Calculated properties

With GGA-PBEsol, we obtain for Be3ZnS3Se in R3m an elastic Debye temperature of 500.3 K.
Calculations on YSiGeNbO8 in I-4m2 with DFT-LDA yield an elastic Debye temperature of 635.4 K.